{"compound": "Al-terminated (001) surface of θ-CuAl2 with one first-layer Al atom replaced by Ti", "method": "BEEF-vdW on rescaled rev-vdW-DF2 geometries", "remark": "the same calculation in rev-vdW-DF2 missed its lab check on pure metals", "substitution energy (Ti taken from solid Ti, Al returned to solid Al) [eV]": 0.18, "segregation energy (from the like site 4.7 Å deep, negative if this site is favored) [eV]": 0.49}
{"compound": "substitutional Sn on the Ti site in amorphous Ti42C17N41", "system": "mean over sites", "method": "RPBE on r2SCAN geometries", "remark": "not checked against measurements; a learned potential made the glass", "substitution energy (against bulk Sn and bulk Ti) [eV]": 5.22}